Simulation summary

| Crystal | Space group | Case | Theory | Remark | Result |
|---|---|---|---|---|---|
| hexagonal GaLaNi<sub>2</sub>(10-10) surface | #194 | 3.6 Å film | HSE06 hybrid DFT | - | DOS near E<sub>F</sub> (about ±0.2 eV) 0.607 states/eV per atom |
| hexagonal Ca<sub>3</sub>Ge<sub>2</sub>In<sub>3</sub>Rh | #189 | - | SOGGA | - | DOS near E<sub>F</sub> (about ±0.2 eV) 0.615 states/eV per atom |
| SrIr2CuGa4 | R-3m | (11-20) surface, 10.6 Å film | vdW-DF-cx | - | DOS near E<sub>F</sub> (about ±0.2 eV) 0.466 states/eV per atom |
| Sc5HfN4 | - | (100) film, about 13 Å thick (on the ordered crystal's own axes), with Bi for the outermost Sc | v2-sregTM | - | DOS near E<sub>F</sub> (about ±0.2 eV) 0.217 states/eV per atom |
| tetragonal Mg<sub>2</sub>PdSc<sub>2</sub> | #139 | - | r²SCAN-L | - | DOS near E<sub>F</sub> (about ±0.2 eV) 0.621 states/eV per atom |
| Tb2BiO2 | I4/mmm | (100) surface, 5.8 Å film | DFT (PBEsol) | - | DOS near E<sub>F</sub> (about ±0.2 eV) 2.873 states/eV per atom; spin polarization near E<sub>F</sub> -91.74 %; largest atomic spin magnetic moment 5.817 μ_B |
| orthorhombic Ca<sub>2</sub>IrSr(001) surface | #63 | 18.4 Å film | DFT-LDA | - | DOS near E<sub>F</sub> (about ±0.2 eV) 0.502 states/eV per atom |
| trigonal Co<sub>2</sub>Cu<sub>2</sub>In<sub>3</sub>Sb<sub>3</sub>(11-20) surface | #156 | 6.2 Å film | DFT-LDA | - | DOS near E<sub>F</sub> (about ±0.2 eV) 0.500 states/eV per atom |
| monoclinic Cu<sub>4</sub>Si<sub>2</sub>Y<sub>3</sub>(001) surface | #12 | 7.7 Å film | MS1 | - | DOS near E<sub>F</sub> (about ±0.2 eV) 0.475 states/eV per atom |
| HfTiSiGe | P21/m | (010) surface, 5.5 Å film | DFT (PBEsol) | - | DOS near E<sub>F</sub> (about ±0.2 eV) 0.490 states/eV per atom |
| hexagonal HfNiP(11-20) surface | #194 | 7.4 Å film | DFT-LDA | - | DOS near E<sub>F</sub> (about ±0.2 eV) 0.663 states/eV per atom |
| tetragonal ordered IrIn<sub>0.5</sub>Ga<sub>0.5</sub>(110) surface | #123 | 6.3 Å film | HSE12s+SOC | - | DOS near E<sub>F</sub> (about ±0.2 eV) 0.540 states/eV per atom |
| W2GeSi3 | P21/m | (010) surface, 9.1 Å film | r2SCAN meta-GGA | doubtful | DOS near E<sub>F</sub> (about ±0.2 eV) 0.484 states/eV per atom |
| tetragonal Bi<sub>2</sub>La<sub>2</sub>PSc<sub>2</sub>(100) surface | #139 | 4.8 Å film | HSE06 hybrid DFT | - | DOS near E<sub>F</sub> (about ±0.2 eV) 0.925 states/eV per atom |
| CrRh2 | P63/mmc | - | DFT-LDA | - | DOS near E<sub>F</sub> (about ±0.2 eV) 0.818 states/eV per atom |
| Ni6SiS2 | I4mm | (100) surface, 3.5 Å film | HSE06 hybrid DFT | - | DOS near E<sub>F</sub> (about ±0.2 eV) 0.406 states/eV per atom |
| tetragonal Ag<sub>2</sub>Sn | #139 | - | HISS+SOC | - | DOS near E<sub>F</sub> (about ±0.2 eV) 0.266 states/eV per atom |
| Sc3PtZn3Si2 | P-62m | (10-10) surface, 11.3 Å film | HSE12s | - | DOS near E<sub>F</sub> (about ±0.2 eV) 0.278 states/eV per atom |
| rhombohedral As<sub>2</sub>CdSn<sub>2</sub>(11-20) surface | #166 | 4.0 Å film | r2SCAN meta-GGA | - | DOS near E<sub>F</sub> (about ±0.2 eV) 0.419 states/eV per atom |
| hexagonal AlAuC<sub>2</sub>Nb<sub>4</sub>(11-20) surface | #187 | 4.7 Å film | HSE06 hybrid DFT | - | DOS near E<sub>F</sub> (about ±0.2 eV) 0.360 states/eV per atom |
| RhCo2Ni | P3m1 | - | DFT (PBEsol) | - | DOS near E<sub>F</sub> (about ±0.2 eV) 1.163 states/eV per atom; ⟨v<sub>F</sub>⟩ 2.776 10⁵ m/s; spin polarization near E<sub>F</sub> -32.17 %; polycrystalline shear modulus in the Voigt-Reuss-Hill approximation 112.4 GPa; VRH Young's modulus 292.6 GPa; C11 420.5 GPa |
| GePt<sub>4</sub>Y | - | (001)-cut slab, about 14 Å thick (on the ordered crystal's own axes), with Sc for the outermost Y | HISS | - | DOS near E<sub>F</sub> (about ±0.2 eV) 0.294 states/eV per atom |
| hexagonal scandium monosulfide (ScS) | #194 | (10-10)-oriented surface, 6.1 Å film | SCAN+rVV10 | - | DOS near E<sub>F</sub> (about ±0.2 eV) 0.507 states/eV per atom |
| Hf2Au8Zn | Immm | (001) surface, 19.0 Å film | HSE06 hybrid DFT | - | DOS near E<sub>F</sub> (about ±0.2 eV) 0.309 states/eV per atom |
| CaPdCuZn | R3m | - | DFT (PBEsol) | - | DOS near E<sub>F</sub> (about ±0.2 eV) 0.409 states/eV per atom; ⟨v<sub>F</sub>⟩ 7.644 10⁵ m/s; polycrystalline shear modulus in the Voigt-Reuss-Hill approximation 27.60 GPa; VRH Young's modulus 71.29 GPa; C11 135.4 GPa; C12 56.13 GPa |
| Co4Pd | R-3m | (11-20) surface, 7.6 Å film | DFT (PBEsol) | - | DOS near E<sub>F</sub> (about ±0.2 eV) 1.003 states/eV per atom; spin polarization near E<sub>F</sub> -70.39 %; largest atomic spin magnetic moment 1.961 μ_B |
| monoclinic MoW<sub>6</sub>(110) surface | #12 | 8.7 Å film | LDA+SOC | - | DOS near E<sub>F</sub> (about ±0.2 eV) 0.790 states/eV per atom |
| Cr4AuGeC2 | P-6m2 | - | r2SCAN meta-GGA | - | DOS near E<sub>F</sub> (about ±0.2 eV) 0.864 states/eV per atom |
| MgV2Se4 | C2/m | - | DFT (PBEsol) | - | DOS near E<sub>F</sub> (about ±0.2 eV) 0.505 states/eV per atom |
| tetragonal CaCu<sub>2</sub>La<sub>2</sub>O<sub>6</sub>(101) surface | #139 | 11.1 Å film | HSE06 hybrid DFT | - | DOS near E<sub>F</sub> (about ±0.2 eV) 0.133 states/eV per atom |
| hexagonal BiC<sub>2</sub>Sc<sub>4</sub>Zn(11-20) surface | #187 | 5.0 Å film | r2SCAN meta-GGA | - | DOS near E<sub>F</sub> (about ±0.2 eV) 0.564 states/eV per atom |
| trigonal AsAuSn | #156 | - | r2SCAN meta-GGA | - | DOS near E<sub>F</sub> (about ±0.2 eV) 0.461 states/eV per atom; ⟨v<sub>F</sub>⟩ 9.372 10⁵ m/s |